Computed values

r2SCAN with spin–orbit coupling gives free carriers (electrons) in rhombohedral ScGa(BO3)2 [R-3, #148] a Seebeck coefficient S at T = 300 K and doping concentration 1e+18 cm⁻³ of -756 μV/K, a Seebeck coefficient S at T = 300 K and doping concentration 1e+19 cm⁻³ of -558 μV/K, a Seebeck coefficient S at T = 300 K and doping concentration 1e+20 cm⁻³ of -363 μV/K and a Seebeck coefficient S at T = 300 K and doping concentration 1e+21 cm⁻³ of -191 μV/K.
HSE06 with spin–orbit coupling gives electrons in BaGa2Se4 [Cccm] a Seebeck coefficient S at T = 300 K and doping concentration 1e+18 cm⁻³ of -363 μV/K, a Seebeck coefficient S at T = 300 K and doping concentration 1e+19 cm⁻³ of -177 μV/K and a Seebeck coefficient S at T = 300 K and doping concentration 1e+20 cm⁻³ of -52 μV/K.
HSE06 with spin–orbit coupling predicts that holes in monoclinic Cu2ZrTeS2 [C2/m, #12] has a Seebeck coefficient S at T = 300 K and doping concentration 1e+18 cm⁻³ of 425 μV/K, a Seebeck coefficient S at T = 300 K and doping concentration 1e+19 cm⁻³ of 232 μV/K and a Seebeck coefficient S at T = 300 K and doping concentration 1e+20 cm⁻³ of 65 μV/K.
HSE06 with spin–orbit coupling gives free carriers (electrons) in orthorhombic PdSe2 a Seebeck coefficient S at T = 300 K and doping concentration 1e+18 cm⁻³ of -487 μV/K, a Seebeck coefficient S at T = 300 K and doping concentration 1e+19 cm⁻³ of -291 μV/K, a Seebeck coefficient S at T = 300 K and doping concentration 1e+20 cm⁻³ of -119 μV/K and a Seebeck coefficient S at T = 300 K and doping concentration 1e+21 cm⁻³ of -28 μV/K.
r2SCAN with spin–orbit coupling gives holes in triclinic K2Zn(H2P2O7)2·2H2O [P-1, #2] (remark: The holes are so heavy that they may hop rather than move in bands, which the calculation assumes) a Seebeck coefficient S at T = 300 K and doping concentration 1e+18 cm⁻³ of 712 μV/K, a Seebeck coefficient S at T = 300 K and doping concentration 1e+19 cm⁻³ of 514 μV/K, a Seebeck coefficient S at T = 300 K and doping concentration 1e+20 cm⁻³ of 315 μV/K and a Seebeck coefficient S at T = 300 K and doping concentration 1e+21 cm⁻³ of 116 μV/K.
HSE06 with spin–orbit coupling predicts that free carriers (electrons) in tetragonal beryllium cadmium tin phosphide (BeCdSn2P4) [I-4, #82] has a Seebeck coefficient S at T = 300 K and doping concentration 1e+18 cm⁻³ of -407 μV/K, a Seebeck coefficient S at T = 300 K and doping concentration 1e+19 cm⁻³ of -218 μV/K, a Seebeck coefficient S at T = 300 K and doping concentration 1e+20 cm⁻³ of -77 μV/K and a Seebeck coefficient S at T = 300 K and doping concentration 1e+21 cm⁻³ of -52 μV/K.
r2SCAN with spin–orbit coupling gives electrons in SiP2Se6 [R3] a Seebeck coefficient S at T = 300 K and doping concentration 1e+18 cm⁻³ of -322 μV/K, a Seebeck coefficient S at T = 300 K and doping concentration 1e+19 cm⁻³ of -144 μV/K, a Seebeck coefficient S at T = 300 K and doping concentration 1e+20 cm⁻³ of -43 μV/K and a Seebeck coefficient S at T = 300 K and doping concentration 1e+21 cm⁻³ of -75 μV/K.
HSE06 with spin–orbit coupling predicts that free carriers (electrons) in triclinic Ge7Si25 [P1, #1] has a Seebeck coefficient S at T = 300 K and doping concentration 1e+18 cm⁻³ of -515 μV/K, a Seebeck coefficient S at T = 300 K and doping concentration 1e+19 cm⁻³ of -318 μV/K, a Seebeck coefficient S at T = 300 K and doping concentration 1e+20 cm⁻³ of -132 μV/K and a Seebeck coefficient S at T = 300 K and doping concentration 1e+21 cm⁻³ of -32 μV/K.
r2SCAN with spin–orbit coupling gives holes in monoclinic Ag2SO3 [P21/c, #14] a Seebeck coefficient S at T = 300 K and doping concentration 1e+18 cm⁻³ of 632 μV/K, a Seebeck coefficient S at T = 300 K and doping concentration 1e+19 cm⁻³ of 434 μV/K, a Seebeck coefficient S at T = 300 K and doping concentration 1e+20 cm⁻³ of 240 μV/K and a Seebeck coefficient S at T = 300 K and doping concentration 1e+21 cm⁻³ of 77 μV/K.
HSE06 with spin–orbit coupling predicts that holes in trigonal ordered ZnSe0.2S0.8 [P3m1, #156] has a Seebeck coefficient S at T = 300 K and doping concentration 1e+18 cm⁻³ of 379 μV/K, a Seebeck coefficient S at T = 300 K and doping concentration 1e+19 cm⁻³ of 186 μV/K, a Seebeck coefficient S at T = 300 K and doping concentration 1e+20 cm⁻³ of 71 μV/K and a Seebeck coefficient S at T = 300 K and doping concentration 1e+21 cm⁻³ of 25 μV/K.
r2SCAN with spin–orbit coupling gives free carriers (electrons) in double perovskite La2ZnTiO6 a Seebeck coefficient S at T = 300 K and doping concentration 1e+18 cm⁻³ of -705 μV/K, a Seebeck coefficient S at T = 300 K and doping concentration 1e+19 cm⁻³ of -507 μV/K, a Seebeck coefficient S at T = 300 K and doping concentration 1e+20 cm⁻³ of -312 μV/K and a Seebeck coefficient S at T = 300 K and doping concentration 1e+21 cm⁻³ of -141 μV/K.
r2SCAN with spin–orbit coupling gives electrons in CdAl4As4S [R3m] a Seebeck coefficient S at T = 300 K and doping concentration 1e+18 cm⁻³ of -476 μV/K, a Seebeck coefficient S at T = 300 K and doping concentration 1e+19 cm⁻³ of -281 μV/K, a Seebeck coefficient S at T = 300 K and doping concentration 1e+20 cm⁻³ of -115 μV/K and a Seebeck coefficient S at T = 300 K and doping concentration 1e+21 cm⁻³ of -24 μV/K.
r2SCAN with spin–orbit coupling predicts that free carriers (electrons) in orthorhombic potassium copper phosphide (K2CuP) [Cmcm, #63] has a Seebeck coefficient S at T = 300 K and doping concentration 1e+18 cm⁻³ of -403 μV/K, a Seebeck coefficient S at T = 300 K and doping concentration 1e+19 cm⁻³ of -213 μV/K, a Seebeck coefficient S at T = 300 K and doping concentration 1e+20 cm⁻³ of -72 μV/K and a Seebeck coefficient S at T = 300 K and doping concentration 1e+21 cm⁻³ of -31 μV/K.
r2SCAN with spin–orbit coupling gives holes in rhombohedral magnesium gallium tin oxide (MgGa2SnO6) [R3, #146] a Seebeck coefficient S at T = 300 K and doping concentration 1e+18 cm⁻³ of 743 μV/K, a Seebeck coefficient S at T = 300 K and doping concentration 1e+19 cm⁻³ of 545 μV/K, a Seebeck coefficient S at T = 300 K and doping concentration 1e+20 cm⁻³ of 349 μV/K and a Seebeck coefficient S at T = 300 K and doping concentration 1e+21 cm⁻³ of 165 μV/K.
HSE06 with spin–orbit coupling gives electrons in CsSbClF3 [I-42m] a Seebeck coefficient S at T = 300 K and doping concentration 1e+18 cm⁻³ of -650 μV/K, a Seebeck coefficient S at T = 300 K and doping concentration 1e+19 cm⁻³ of -452 μV/K, a Seebeck coefficient S at T = 300 K and doping concentration 1e+20 cm⁻³ of -257 μV/K and a Seebeck coefficient S at T = 300 K and doping concentration 1e+21 cm⁻³ of -82 μV/K.
HSE06 with spin–orbit coupling gives free carriers (electrons) in orthorhombic C3H4AgN3 [Pna21, #33] a Seebeck coefficient S at T = 300 K and doping concentration 1e+18 cm⁻³ of -613 μV/K, a Seebeck coefficient S at T = 300 K and doping concentration 1e+19 cm⁻³ of -417 μV/K, a Seebeck coefficient S at T = 300 K and doping concentration 1e+20 cm⁻³ of -237 μV/K and a Seebeck coefficient S at T = 300 K and doping concentration 1e+21 cm⁻³ of -94 μV/K.